Sr2Zn3 [Immm] / DFT (PBEsol) / softest optical mode frequency at q = 0 (negative if unstable) 67.78 cm^-1
trigonal Pb5SnS6 [P-31m] / optPBE-vdW / softest optical mode frequency at q = 0 (negative if unstable) -90.59 cm^-1
tetragonal Al2NbCu [P4/mmm] / DFT (PBEsol) / softest optical mode frequency at q = 0 (negative if unstable) 141.6 cm^-1 / phonon resistivity ρ_ph perpendicular to c at room temperature 8.139 μΩ-cm / e-ph resistivity at room temperature (I ∥ c) 7.293 μΩ-cm / λ_e-ph 0.146 / electronic MFP λ_e (T = 300 K) 22.63 nm
hexagonal Ni3La2Ge [P-6m2], biaxial ε_∥ = -1%, (0001) plane / MACE-MPA-0 (machine-learned potential) / softest optical mode frequency at q = 0 (negative if unstable) 70.68 cm^-1
rhombohedral BiYSc6O12 [R-3] / hybrid DFT (HSE06) / softest optical mode frequency at q = 0 (negative if unstable) 36.56 cm^-1
MgHgTe2 [P3m1] / PET-MAD-S 1.6 (machine-learned potential) / softest optical mode frequency at q = 0 (negative if unstable) 32.80 cm^-1 / lattice thermal conductivity (κ_xx + κ_yy + κ_zz)/3 at room temperature 2.496 W m⁻¹ K⁻¹ / lattice thermal conductivity perpendicular to the c axis at room temperature 2.736 W m⁻¹ K⁻¹ / c-axis lattice thermal conductivity at room temperature 2.017 W m⁻¹ K⁻¹ / isotopically pure lattice thermal conductivity κ_pure at room temperature, averaged over x, y and z 2.518 W m⁻¹ K⁻¹
tetragonal Ag2RbH2F [I4/mmm], keeping the RbK2H2F lattice / DFT (r2SCAN) / softest optical mode frequency at q = 0 (negative if unstable) -530.6 cm^-1 / average high-frequency dielectric constant 4.595 / polarization-averaged long-wavelength refractive index 2.144 / birefringence (n_e − n_o) -0.747
orthorhombic AlPt2Sc3 [Immm], -3% biaxial strain in (001), no Poisson relaxation / DFT (r2SCAN) / softest optical mode frequency at q = 0 (negative if unstable) 65.64 cm^-1
AgAl3As2Te2 [P-4m2], +1.6% biaxial strain in the (100) plane, other dimensions held / DFT (r2SCAN) / softest optical mode frequency at q = 0 (negative if unstable) 35.31 cm^-1
tetragonal Al2PtTi [P4/mmm] / DFT-LDA / softest optical mode frequency at q = 0 (negative if unstable) 135.0 cm^-1
orthorhombic PtNb [Amm2], -0.5% strain applied along the [001] axis / DFT (r2SCAN) / softest optical mode frequency at q = 0 (negative if unstable) 75.77 cm^-1
tetragonal NbTiHfN3 [I4mm] / DFT (PBEsol) / softest optical mode frequency at q = 0 (negative if unstable) 131.1 cm^-1
rhombohedral Pb3HgSe3Te [R3m] / optPBE-vdW / softest optical mode frequency at q = 0 (negative if unstable) 30.51 cm^-1
trigonal Sn2Zn2CaBa [P-3m1] / DFT (PBEsol) (remark: doubtful: it relaxed to a cell whose proportions differ from the given one's by over 8%) / softest optical mode frequency at q = 0 (negative if unstable) 21.53 cm^-1
tetragonal Cd4Cl3FAt4 [I-42m] / r2SCAN+D3(BJ) / softest optical mode frequency at q = 0 (negative if unstable) -89.69 cm^-1
orthorhombic SnGaZn [Fmmm] / DFT (PBEsol) / softest optical mode frequency at q = 0 (negative if unstable) 20.47 cm^-1